Relaxed structures from a DFT study of an O vacancy near the interface of HfO2 on GaAs(110)

They can include metastable forms and reference structures, such as a clean host or a free molecule. Learned potentials proposed many of the starting structures, and made any amorphous part.

A periodic cell (As48Ga48H4Hf39O77, charge -2), relaxed in r2SCAN:
216
Lattice="11.3358 0 0 0 12.0234 0 -0.0142 0.5917 27.5038" pbc="T T T"
As 7.052 0.119 0.019
Ga 8.172 2.305 0.065
As 1.3 0.124 0.343
As 6.87 4.409 0.252
Ga 2.877 2.058 0.45
As 1.383 4.043 0.447
Ga 8.703 10.389 0.495
Ga 8.521 6.154 0.639
As 7.36 8.311 0.644
Ga 2.706 10.168 0.571
As 1.343 8.092 0.732
Ga 2.669 6.039 0.786
Ga 5.891 0.181 2.234
As 9.835 2.169 2.198
Ga 0.048 0.224 2.42
As 4.345 2.111 2.431
Ga 5.707 4.167 2.409
As 4.36 10.23 2.376
Ga 0.017 4.062 2.459
As 4.359 6.195 2.501
Ga 5.744 8.223 2.511
As 9.988 6.119 2.563
As 9.982 10.242 2.567
Ga 11.283 8.191 2.683
Ga 8.574 2.129 4.333
As 7.128 0.145 4.387
As 1.472 0.178 4.439
As 1.501 4.118 4.428
As 7.126 4.114 4.422
Ga 2.916 10.209 4.402
Ga 2.96 2.127 4.454
Ga 8.526 6.117 4.517
Ga 2.895 6.153 4.479
As 1.509 8.178 4.524
As 7.15 8.161 4.509
Ga 8.541 10.191 4.531
As 9.983 2.124 6.385
Ga 0.085 4.115 6.439
Ga 5.728 4.109 6.445
As 4.302 10.161 6.434
Ga 5.74 12.152 6.415
As 4.31 2.114 6.489
As 4.32 6.123 6.475
As 9.993 6.124 6.475
Ga 0.07 8.143 6.492
Ga 5.717 8.15 6.494
As 9.994 10.147 6.507
Ga 0.079 12.156 6.473
Ga 8.588 2.108 8.429
As 1.502 4.101 8.447
As 7.152 4.09 8.434
As 1.501 8.113 8.446
As 7.176 12.119 8.407
Ga 2.904 2.075 8.507
Ga 2.916 6.114 8.492
Ga 8.556 6.1 8.469
As 7.156 8.128 8.48
Ga 2.898 10.143 8.464
Ga 8.594 10.12 8.532
As 1.447 12.127 8.516
Ga 0.078 4.094 10.439
Ga 5.72 4.054 10.435
Ga 0.055 8.059 10.41
Ga 5.792 12.079 10.427
As 4.324 2.041 10.5
As 9.96 2.112 10.48
As 4.38 6.089 10.458
As 9.948 6.078 10.468
Ga 5.748 8.14 10.495
As 4.293 10.124 10.472
As 10.01 10.074 10.549
Ga 0.043 12.129 10.57
As 1.527 7.996 12.3
As 1.615 4.086 12.398
Ga 8.453 6.087 12.444
Ga 2.731 10.097 12.42
As 7.342 12.004 12.371
Ga 8.501 2.14 12.502
As 7.051 4.09 12.469
Ga 3.037 6.105 12.511
As 7.082 8.113 12.543
Ga 2.953 1.998 12.574
As 1.395 12.132 12.618
Ga 8.727 9.942 12.679
Ga 11.077 4.077 13.882
Ga 5.59 11.906 13.974
As 9.886 6.093 14.418
As 4 10.101 14.43
Ga 5.647 4.105 14.513
Ga 0.473 7.748 14.472
Ga 5.55 8.174 14.523
As 4.348 1.958 14.571
As 9.861 2.16 14.572
As 10.267 9.811 14.646
Ga 11.117 12.108 14.629
As 4.185 6.099 14.687
H 8.512 12.281 15.563
O 6.183 11.313 15.707
H 6.481 8.361 15.758
O 6.967 4.192 15.938
O 0.115 0.629 16.508
Hf 8.331 5.665 16.683
Hf 4.373 11.884 16.704
Hf 1.572 6.647 16.826
O 8.671 7.849 17.106
Hf 7.508 11.833 17.056
O 0.769 8.372 17.242
O 5.961 1.241 17.272
O 9.046 3.888 17.264
O 6.502 6.344 17.436
Hf 10.226 9.105 17.358
O 2.61 10.778 17.422
Hf 10.368 2.366 17.468
O 3.322 7.502 17.548
O 3.13 1.199 17.568
Hf 6.931 2.949 17.603
O 2.818 4.974 17.553
O 8.566 1.474 17.791
O 0.118 5.68 17.768
O 9.002 10.677 17.8
O 5.048 3.808 17.855
Hf 4.626 5.926 17.973
O 1.052 2.524 18.107
O 5.16 10.537 18.098
Hf 1.252 12.231 18.09
Hf 3.104 3.102 18.346
Hf 3.389 9.302 18.479
O 8.655 5.921 18.706
O 11.322 10.505 18.817
Hf 7.453 7.623 18.875
O 10.787 1.028 19.093
O 5.236 7.877 19.215
O 10.26 7.963 19.182
O 7.259 11.875 19.309
Hf 10.519 5.881 19.515
O 7.123 3.308 19.642
Hf 9.297 11.77 19.606
O 10.417 3.598 19.669
O 7.534 9.355 19.832
O 1.994 8.921 19.887
O 1.881 0.779 20.018
O 4.292 2.201 20.035
O 2.159 3.836 20.004
O 4.818 5.327 19.95
Hf 5.977 10.559 20.04
O 3.793 10.513 20.212
Hf 0.643 2.448 20.439
Hf 0.009 9.118 20.387
O 7.215 6.88 20.765
Hf 5.476 3.537 20.911
Hf 8.75 3.467 20.916
O 8.918 1.338 20.952
O 0.597 6.45 20.95
Hf 5.207 6.972 21.148
O 10.045 10.607 21.098
Hf 3.477 0.605 21.206
O 9.37 5.377 21.183
Hf 2.205 5.238 21.523
O 3.235 7.121 21.482
O 5.459 11.998 21.453
O 9.931 8.061 21.792
O 5.178 8.975 21.77
Hf 3.002 9.238 21.756
O 0.055 1.342 22.1
O 0.86 3.74 22.11
O 7.18 4.418 22.093
O 4.023 4.298 22.19
O 1.022 8.987 22.267
Hf 8.163 6.386 22.508
O 2.842 1.877 22.577
O 5.879 2.341 22.593
O 3.023 11.13 22.621
O 7.901 11.282 22.566
O 9.271 3.04 22.842
Hf 9.197 9.695 22.813
Hf 9.516 0.889 22.903
O 5.822 6.619 23.098
Hf 0.132 7.301 23.084
O 1.684 5.932 23.349
O 7.663 8.431 23.275
Hf 6.283 12.333 23.264
O 9.952 6.078 23.598
Hf 0.872 2.445 23.727
Hf 5.726 8.741 23.809
O 10.206 11.185 23.819
Hf 4.151 3.087 23.889
O 3.481 8.852 23.904
Hf 7.54 3.293 23.963
O 7.817 1.295 24.132
O 5.528 10.694 24.198
O 10.187 8.625 24.267
O 7.754 5.444 24.447
O 4.608 1.048 24.458
Hf 3.439 11.498 24.561
O 10.658 1.497 24.654
O 3.934 5.134 24.689
O 1.715 12.518 24.703
O 2.377 3.271 24.811
O 5.843 3.638 24.932
O 0.13 4.284 24.926
Hf 5.745 5.793 25.082
O 0.874 7.323 25.172
Hf 1.986 5.304 25.256
Hf 9.757 5.156 25.359
O 0.96 9.906 25.383
Hf 11.321 11.745 25.421
O 5.624 7.729 25.491
Hf 2.561 8.59 25.65
O 8.746 3.459 25.768
Hf 10.746 8.63 26.128
O 3.445 10.362 26.296
O 3.107 6.805 26.413
O 9.757 6.807 26.598
O 10.019 10.487 26.638
H 3.898 2.628 26.785
H 6.447 8.824 26.947

A periodic cell (As48Ga48H4Hf39O77, charge -1, net moment 1 μB), relaxed in r2SCAN:
216
Lattice="11.3358 0 0 0 12.0234 0 -0.0142 0.5917 27.5038" pbc="T T T"
As 7.057 0.111 0.019
Ga 8.187 2.291 0.074
As 1.29 0.108 0.329
As 6.878 4.391 0.255
Ga 2.863 2.051 0.449
As 1.362 4.037 0.439
Ga 8.71 10.37 0.473
Ga 8.518 6.153 0.619
As 7.349 8.308 0.645
Ga 2.694 10.144 0.564
As 1.319 8.073 0.715
Ga 2.659 6.028 0.78
Ga 5.879 0.191 2.233
As 9.828 2.18 2.212
Ga 0.04 0.232 2.414
As 4.329 2.123 2.434
Ga 5.691 4.18 2.413
As 4.34 10.24 2.38
Ga 0.004 4.08 2.463
As 4.341 6.208 2.506
Ga 5.729 8.237 2.515
As 9.972 6.135 2.561
As 9.978 10.249 2.557
Ga 11.281 8.199 2.691
Ga 8.553 2.162 4.346
As 1.454 0.214 4.446
As 7.109 0.175 4.395
As 1.482 4.152 4.44
As 7.107 4.151 4.436
Ga 2.896 10.242 4.414
Ga 2.943 2.163 4.46
Ga 2.878 6.185 4.491
Ga 8.509 6.155 4.519
As 7.131 8.195 4.518
Ga 8.528 10.223 4.52
As 1.49 8.21 4.559
Ga 5.719 0.181 6.423
As 9.953 2.181 6.412
Ga 0.057 0.192 6.482
As 4.29 2.17 6.503
Ga 0.062 4.168 6.452
Ga 5.708 4.167 6.463
As 4.296 6.179 6.498
As 9.972 6.179 6.489
Ga 0.049 8.198 6.542
Ga 5.696 8.203 6.503
As 4.279 10.213 6.453
As 9.975 10.204 6.507
As 7.146 12.192 8.427
Ga 2.874 2.163 8.516
Ga 8.556 2.184 8.461
As 1.467 4.178 8.471
As 7.121 4.176 8.47
Ga 2.884 6.183 8.513
Ga 8.54 6.179 8.485
As 1.472 8.188 8.532
As 7.131 8.199 8.498
Ga 2.875 10.217 8.485
Ga 8.569 10.193 8.522
As 1.428 12.204 8.531
Ga 5.742 12.203 10.434
As 4.288 2.154 10.519
As 9.945 2.202 10.514
Ga 0.062 4.171 10.483
Ga 5.691 4.164 10.475
As 4.316 6.198 10.509
As 9.943 6.161 10.492
Ga 0.034 8.152 10.524
Ga 5.712 8.219 10.503
As 4.27 10.212 10.498
As 9.982 10.17 10.545
Ga 0.025 12.221 10.584
As 1.565 4.159 12.441
Ga 8.454 6.18 12.445
As 7.287 12.205 12.368
As 7.048 4.194 12.507
As 1.454 8.118 12.524
As 7.049 8.188 12.548
Ga 2.743 10.197 12.464
Ga 2.96 2.118 12.617
Ga 8.575 2.292 12.583
Ga 2.957 6.155 12.561
Ga 8.562 10.12 12.558
As 1.413 12.226 12.622
Ga 5.599 12.041 14.03
Ga 0.122 4.31 14.376
Ga 11.217 8.21 14.4
As 4.053 10.188 14.442
Ga 5.612 4.154 14.522
As 9.838 6.172 14.469
Ga 5.543 8.237 14.54
As 9.981 2.359 14.636
Ga 11.189 12.306 14.597
As 4.309 2.046 14.653
As 4.136 6.168 14.714
As 9.87 10.227 14.661
O 6.292 11.405 15.72
H 6.462 8.363 15.79
O 6.952 4.239 15.913
H 7.521 1.574 16.038
O 0.464 7.999 16.287
O 0.162 0.606 16.517
Hf 8.3 5.623 16.697
Hf 1.58 6.238 16.702
Hf 4.43 11.778 16.783
O 8.62 7.928 17.164
Hf 7.509 11.954 17.153
O 8.983 3.829 17.292
Hf 10.23 9.082 17.298
O 6.472 6.309 17.435
O 2.682 10.624 17.447
O 3.106 1.07 17.533
Hf 10.44 2.366 17.537
Hf 6.94 2.857 17.491
O 2.84 4.793 17.464
O 5.831 1.113 17.586
O 3.072 7.332 17.624
O 5.073 3.758 17.802
O 0.205 5.487 17.818
O 9.046 10.705 17.761
O 8.724 1.389 18.013
Hf 4.6 5.835 17.954
O 1.109 2.462 18.139
O 5.24 10.395 18.098
Hf 1.287 12.111 18.075
Hf 3.172 2.946 18.339
Hf 3.49 9.158 18.509
O 0.12 10.32 18.632
O 8.71 5.972 18.685
Hf 7.392 7.586 18.861
O 10.587 7.863 18.977
O 10.905 0.915 19.128
O 5.172 7.8 19.179
O 7.261 11.797 19.284
Hf 10.553 5.826 19.533
O 7.147 3.24 19.598
O 10.452 3.506 19.637
Hf 9.304 11.781 19.586
O 4.822 5.252 19.914
O 2.055 8.846 19.878
O 7.562 9.279 19.856
O 1.954 0.689 20.003
O 4.332 2.122 20.018
O 2.229 3.762 19.985
Hf 6.002 10.481 20.068
O 3.845 10.433 20.209
Hf 0.083 9.054 20.337
Hf 0.713 2.366 20.427
O 7.196 6.797 20.733
O 8.928 1.28 20.948
Hf 8.766 3.391 20.875
Hf 5.528 3.459 20.878
O 0.632 6.365 20.952
O 10.123 10.551 20.998
O 9.386 5.307 21.141
Hf 3.521 0.541 21.215
Hf 5.202 6.854 21.179
Hf 2.243 5.15 21.512
O 3.244 7.054 21.483
O 5.498 11.928 21.454
O 9.99 8.004 21.67
O 5.215 8.878 21.75
Hf 3.043 9.173 21.767
O 0.087 1.287 22.088
O 0.893 3.68 22.088
O 7.206 4.354 22.065
O 4.087 4.267 22.174
O 1.06 8.923 22.238
Hf 8.169 6.312 22.48
O 7.946 11.224 22.522
O 2.874 1.835 22.555
O 5.912 2.274 22.57
O 3.06 11.069 22.62
Hf 9.251 9.638 22.726
O 9.294 2.988 22.814
Hf 9.553 0.837 22.895
Hf 0.169 7.228 23.038
O 5.855 6.55 23.095
O 7.711 8.367 23.2
O 1.719 5.868 23.336
Hf 6.325 12.274 23.262
O 9.969 6.028 23.553
Hf 0.897 2.401 23.72
Hf 5.782 8.679 23.793
O 10.251 11.124 23.766
Hf 4.189 3.044 23.873
O 3.527 8.784 23.898
Hf 7.583 3.236 23.954
O 7.857 1.234 24.125
O 10.219 8.569 24.189
O 5.568 10.632 24.183
O 4.645 0.998 24.439
O 7.783 5.39 24.422
O 10.677 1.446 24.636
Hf 3.467 11.458 24.56
O 3.97 5.086 24.695
O 1.742 12.475 24.689
O 2.409 3.228 24.786
O 5.879 3.579 24.914
O 0.155 4.236 24.901
Hf 5.783 5.731 25.103
O 0.891 7.273 25.144
Hf 2.015 5.259 25.248
Hf 9.786 5.121 25.335
O 0.974 9.86 25.349
Hf 0.004 11.694 25.398
O 5.704 7.675 25.475
Hf 2.573 8.549 25.635
O 8.774 3.429 25.761
Hf 10.749 8.589 26.07
O 3.452 10.323 26.287
O 3.128 6.775 26.405
O 9.751 6.785 26.562
O 10.017 10.442 26.594
H 3.892 2.626 26.789
H 6.428 8.841 26.955

A periodic cell (As48Ga48H4Hf39O77), relaxed in r2SCAN:
216
Lattice="11.3358 0 0 0 12.0234 0 -0.0142 0.5917 27.5038" pbc="T T T"
As 7.046 0.115 -0.001
Ga 8.206 2.274 0.104
As 1.245 0.109 0.3
As 6.891 4.375 0.279
Ga 2.83 2.052 0.436
As 1.318 4.043 0.431
Ga 8.69 10.376 0.486
Ga 8.501 6.161 0.629
Ga 2.656 10.155 0.572
As 1.284 8.082 0.71
As 7.335 8.317 0.656
Ga 2.622 6.031 0.793
Ga 5.846 0.189 2.21
As 9.814 2.18 2.206
Ga 0.018 0.231 2.406
As 4.294 2.12 2.421
Ga 5.66 4.174 2.418
As 4.309 10.241 2.373
Ga 11.313 4.086 2.474
As 4.315 6.206 2.502
Ga 5.699 8.238 2.515
As 9.949 6.139 2.566
As 9.959 10.252 2.559
Ga 11.253 8.2 2.699
Ga 8.519 2.159 4.325
As 1.432 0.212 4.433
As 7.079 0.172 4.365
As 7.078 4.148 4.431
As 1.461 4.152 4.439
Ga 2.87 10.239 4.411
Ga 2.918 2.161 4.457
Ga 2.856 6.184 4.495
Ga 8.477 6.154 4.52
As 7.103 8.194 4.513
Ga 8.497 10.222 4.516
As 1.468 8.207 4.557
Ga 5.69 0.176 6.394
As 9.932 2.18 6.368
Ga 0.035 4.172 6.449
As 4.256 10.208 6.442
Ga 0.025 0.187 6.466
As 4.269 2.168 6.492
Ga 5.683 4.167 6.461
As 4.276 6.179 6.496
As 9.941 6.177 6.486
Ga 0.019 8.193 6.539
Ga 5.673 8.201 6.501
As 9.946 10.199 6.5
Ga 8.524 2.184 8.394
As 7.121 12.188 8.387
Ga 2.844 2.167 8.498
As 1.445 4.183 8.464
As 7.096 4.177 8.466
Ga 2.861 6.182 8.508
Ga 8.519 6.181 8.489
As 1.448 8.182 8.524
As 7.101 8.196 8.498
Ga 2.842 10.211 8.465
Ga 8.543 10.186 8.516
As 1.408 12.201 8.507
As 9.966 2.209 10.394
Ga 5.692 12.198 10.372
As 4.247 2.157 10.504
Ga 0.066 4.196 10.493
Ga 5.646 4.17 10.463
As 4.274 6.198 10.519
As 9.927 6.167 10.493
Ga 0.04 8.143 10.537
Ga 5.671 8.22 10.498
As 4.229 10.211 10.48
As 9.979 10.157 10.532
Ga 0.01 12.207 10.558
As 7.292 12.199 12.251
Ga 8.522 2.301 12.351
Ga 8.437 6.19 12.446
As 1.472 4.163 12.513
As 7.021 4.204 12.481
As 7.029 8.194 12.523
Ga 8.551 10.111 12.529
Ga 2.737 10.205 12.473
Ga 2.904 2.155 12.592
Ga 2.94 6.119 12.598
As 1.456 8.114 12.559
As 1.386 12.23 12.622
Ga 5.657 12.091 13.943
As 10.119 2.422 14.272
Ga 11.168 8.187 14.399
As 4.118 10.233 14.414
Ga 5.641 4.149 14.542
As 9.779 6.164 14.459
Ga 5.58 8.244 14.54
As 4.32 2.046 14.588
Ga 11.135 12.247 14.58
Ga 0.366 4.536 14.713
As 4.187 6.172 14.748
As 9.815 10.2 14.682
H 9.072 2.264 15.372
O 6.467 11.648 15.603
H 6.492 8.432 15.793
O 7 4.13 15.945
O 0.441 8.011 16.311
O 0.094 0.686 16.497
Hf 4.37 11.909 16.623
Hf 8.321 5.609 16.706
Hf 1.598 6.285 16.771
O 8.64 7.917 17.203
O 9.047 3.82 17.304
Hf 10.233 9.064 17.312
O 6.509 6.29 17.422
Hf 7.238 11.614 17.381
O 3.082 1.169 17.48
O 5.857 1.196 17.462
Hf 10.4 2.324 17.544
O 2.728 10.732 17.478
Hf 6.932 2.866 17.605
O 2.868 4.877 17.572
O 3.166 7.447 17.635
O 8.528 1.311 17.654
O 5.083 3.785 17.847
O 5.372 10.51 17.802
O 8.983 10.657 17.812
O 0.266 5.56 17.943
Hf 4.628 5.913 17.991
Hf 1.289 12.178 18.049
O 1.079 2.474 18.169
Hf 3.193 3.01 18.352
Hf 3.692 9.281 18.484
O 8.728 5.963 18.71
O 0.058 10.426 18.674
Hf 7.406 7.571 18.902
O 10.634 7.923 19.028
O 10.804 0.97 19.092
O 5.244 7.757 19.198
O 7.265 11.807 19.486
O 7.153 3.232 19.642
Hf 10.562 5.891 19.59
Hf 9.341 11.715 19.584
O 10.434 3.523 19.656
O 2.14 9.06 19.855
O 7.659 9.272 19.86
O 1.916 0.686 19.976
O 4.324 2.149 20.028
O 2.237 3.781 20.006
O 4.881 5.235 19.96
O 4.178 10.369 20.209
Hf 0.708 2.428 20.403
Hf 0.147 9.138 20.358
Hf 6.265 10.492 20.619
O 7.228 6.814 20.797
Hf 8.78 3.416 20.908
Hf 5.519 3.453 20.946
O 8.944 1.276 20.95
O 0.656 6.389 21.004
O 10.12 10.606 21.071
Hf 3.472 0.594 21.233
O 9.403 5.316 21.193
Hf 5.243 6.801 21.248
O 3.273 7.073 21.442
Hf 2.256 5.174 21.539
O 5.408 12.114 21.594
O 10.031 8.05 21.678
Hf 3.109 9.169 21.738
O 5.279 8.829 21.857
O 0.16 1.294 22.064
O 0.89 3.703 22.09
O 7.218 4.345 22.097
O 4.099 4.287 22.223
O 1.125 8.919 22.224
O 7.52 10.858 22.318
O 2.885 1.876 22.576
Hf 8.171 6.274 22.555
O 3.043 11.065 22.566
O 5.922 2.324 22.687
Hf 9.186 9.587 22.73
Hf 9.665 0.907 22.847
O 9.321 3.007 22.835
Hf 0.186 7.251 23.055
O 5.859 6.508 23.164
O 7.731 8.272 23.316
O 1.764 5.894 23.364
Hf 6.251 12.277 23.384
O 9.982 6.051 23.598
Hf 0.939 2.427 23.729
O 10.024 11.153 23.787
Hf 4.216 3.052 23.946
Hf 5.793 8.654 23.896
O 3.525 8.815 23.928
O 7.904 1.146 24.023
Hf 7.592 3.192 23.988
O 10.24 8.603 24.177
O 5.528 10.608 24.285
O 4.587 0.966 24.477
O 7.803 5.335 24.463
O 10.706 1.458 24.597
Hf 3.407 11.398 24.554
O 1.711 12.454 24.659
O 2.418 3.224 24.823
O 3.999 5.053 24.771
O 0.174 4.231 24.883
O 5.915 3.538 24.998
Hf 5.813 5.689 25.186
O 0.874 7.282 25.155
Hf 2.024 5.261 25.277
O 0.95 9.883 25.318
Hf 9.804 5.094 25.366
Hf 11.294 11.68 25.39
O 5.687 7.629 25.55
Hf 2.543 8.545 25.657
O 8.803 3.378 25.769
Hf 10.722 8.582 26.08
O 3.412 10.32 26.302
O 3.104 6.776 26.413
O 9.733 6.788 26.559
O 10.002 10.438 26.594
H 3.873 2.626 26.787
H 6.412 8.88 26.97

A periodic cell (As48Ga48H4Hf39O77, charge +1, net moment 1 μB), relaxed in r2SCAN:
216
Lattice="11.3358 0 0 0 12.0234 0 -0.0142 0.5917 27.5038" pbc="T T T"
Ga 8.202 2.264 0.107
As 1.241 0.101 0.3
As 6.889 4.364 0.281
Ga 2.823 2.045 0.433
As 1.31 4.035 0.427
Ga 8.684 10.369 0.484
Ga 8.494 6.156 0.627
Ga 2.652 10.148 0.574
As 1.284 8.073 0.71
As 7.329 8.312 0.656
Ga 2.618 6.02 0.793
Ga 5.837 0.181 2.201
As 9.809 2.17 2.202
Ga 0.01 0.222 2.403
As 4.287 2.112 2.418
Ga 5.651 4.165 2.414
As 4.304 10.233 2.373
Ga 11.302 4.08 2.467
As 4.31 6.197 2.501
Ga 5.693 8.23 2.512
As 9.941 6.131 2.564
As 9.952 10.243 2.556
Ga 11.244 8.192 2.694
Ga 8.508 2.149 4.312
As 1.425 0.202 4.43
As 7.07 0.163 4.357
Ga 2.908 2.152 4.449
As 1.453 4.144 4.431
As 7.07 4.139 4.428
Ga 2.861 10.23 4.404
Ga 8.466 6.144 4.513
Ga 2.847 6.176 4.485
As 7.095 8.186 4.512
Ga 8.487 10.213 4.508
As 1.46 8.199 4.551
Ga 5.678 0.167 6.379
As 9.924 2.17 6.354
Ga 0.021 4.162 6.433
As 4.246 10.199 6.437
Ga 0.017 0.176 6.458
As 4.259 2.159 6.486
Ga 5.671 4.157 6.451
As 4.267 6.17 6.487
As 9.931 6.168 6.48
Ga 0.007 8.184 6.524
Ga 5.661 8.193 6.494
As 9.937 10.191 6.493
Ga 8.508 2.173 8.364
As 7.108 12.177 8.374
Ga 2.835 2.155 8.487
As 1.439 4.173 8.45
As 7.085 4.167 8.46
Ga 2.849 6.177 8.49
Ga 8.503 6.172 8.473
As 1.436 8.174 8.511
As 7.092 8.188 8.495
Ga 2.833 10.198 8.453
Ga 8.531 10.179 8.501
As 1.4 12.19 8.506
Ga 5.675 12.18 10.35
As 9.946 2.195 10.37
As 4.242 2.145 10.496
Ga 0.037 4.182 10.454
Ga 5.636 4.164 10.452
As 4.266 6.191 10.502
As 9.92 6.162 10.48
Ga 0.03 8.143 10.516
Ga 5.669 8.207 10.494
As 9.965 10.149 10.523
As 4.218 10.196 10.473
Ga -0.003 12.196 10.548
As 7.26 12.165 12.235
Ga 8.457 2.271 12.282
Ga 8.427 6.172 12.417
As 1.512 4.156 12.456
As 7 4.2 12.489
As 1.452 8.12 12.534
As 7.019 8.178 12.542
Ga 8.547 10.097 12.521
Ga 2.735 10.211 12.464
Ga 2.916 2.118 12.588
Ga 2.942 6.144 12.572
As 1.364 12.226 12.626
Ga 5.654 12.081 13.953
As 10.027 2.328 14.218
Ga 0.112 4.409 14.427
Ga 11.211 8.22 14.395
As 4.099 10.231 14.418
As 9.784 6.201 14.472
As 4.309 2.037 14.595
Ga 5.624 4.138 14.561
Ga 5.548 8.243 14.55
Ga 11.141 12.207 14.608
As 4.138 6.17 14.735
As 9.799 10.18 14.685
H 9.001 2.337 15.333
O 6.469 11.633 15.607
H 6.451 8.4 15.814
O 6.993 4.123 15.951
O 0.468 8.033 16.298
O 0.09 0.684 16.497
Hf 4.369 11.896 16.632
Hf 8.321 5.601 16.722
Hf 1.657 6.345 16.768
O 8.642 7.898 17.196
O 9.059 3.808 17.285
Hf 10.233 9.056 17.322
O 6.509 6.269 17.434
Hf 7.238 11.603 17.389
O 3.079 1.156 17.479
O 5.855 1.187 17.463
O 2.877 4.861 17.521
O 2.734 10.718 17.489
Hf 10.396 2.309 17.587
Hf 6.931 2.852 17.612
O 8.525 1.303 17.655
O 3.14 7.429 17.681
O 5.374 10.502 17.807
O 8.986 10.646 17.812
O 5.084 3.777 17.857
O 0.284 5.573 17.88
Hf 4.641 5.882 18.021
Hf 1.289 12.16 18.057
O 1.077 2.461 18.163
Hf 3.188 2.997 18.349
Hf 3.706 9.285 18.514
O 8.737 5.947 18.708
O 0.064 10.403 18.671
Hf 7.409 7.564 18.913
O 10.64 7.902 19.02
O 10.808 0.942 19.104
O 5.25 7.751 19.191
O 7.265 11.796 19.489
O 7.159 3.221 19.641
O 10.439 3.499 19.633
Hf 10.588 5.862 19.56
Hf 9.338 11.694 19.604
O 2.148 9.06 19.867
O 7.671 9.267 19.861
O 1.923 0.68 19.972
O 4.324 2.143 20.023
O 2.234 3.783 19.992
O 4.89 5.228 19.965
O 4.188 10.366 20.221
Hf 0.718 2.413 20.415
Hf 0.152 9.111 20.365
Hf 6.277 10.483 20.64
O 7.232 6.803 20.796
Hf 8.786 3.411 20.914
O 8.951 1.263 20.952
Hf 5.525 3.436 20.953
O 0.665 6.382 20.978
O 10.132 10.583 21.073
Hf 3.479 0.584 21.238
O 9.421 5.307 21.174
Hf 5.249 6.789 21.269
O 3.279 7.064 21.439
Hf 2.258 5.168 21.538
O 5.416 12.109 21.6
O 10.035 8.034 21.684
Hf 3.112 9.159 21.758
O 5.288 8.817 21.86
O 0.164 1.285 22.068
O 0.892 3.694 22.084
O 7.23 4.34 22.093
O 4.106 4.284 22.218
O 1.13 8.903 22.229
O 7.529 10.852 22.323
O 2.89 1.872 22.57
Hf 8.188 6.266 22.553
O 3.047 11.059 22.572
O 5.927 2.32 22.687
Hf 9.195 9.574 22.739
O 9.327 3 22.834
Hf 9.668 0.898 22.856
Hf 0.189 7.24 23.064
O 5.866 6.499 23.172
O 7.736 8.26 23.314
O 1.764 5.883 23.359
Hf 6.253 12.273 23.395
O 9.99 6.031 23.595
Hf 0.939 2.422 23.736
O 10.029 11.143 23.79
Hf 4.221 3.05 23.948
Hf 5.799 8.645 23.906
O 3.531 8.799 23.93
O 7.908 1.142 24.027
Hf 7.601 3.189 23.996
O 10.246 8.589 24.181
O 5.53 10.601 24.286
O 4.59 0.965 24.479
O 7.81 5.331 24.463
O 10.707 1.45 24.601
Hf 3.408 11.398 24.562
O 1.713 12.453 24.662
O 2.423 3.219 24.821
O 4.004 5.048 24.77
O 0.178 4.22 24.881
O 5.92 3.531 24.997
Hf 5.819 5.68 25.196
O 0.878 7.271 25.155
Hf 2.028 5.255 25.279
O 0.953 9.876 25.32
Hf 9.811 5.086 25.372
Hf 11.298 11.672 25.397
O 5.693 7.621 25.556
Hf 2.546 8.538 25.662
O 8.807 3.372 25.771
Hf 10.724 8.575 26.089
O 3.414 10.314 26.303
O 3.107 6.768 26.414
O 9.732 6.782 26.561
O 10.002 10.429 26.596
H 3.869 2.619 26.786
H 6.403 8.878 26.973
As 7.026 0.699 27.497
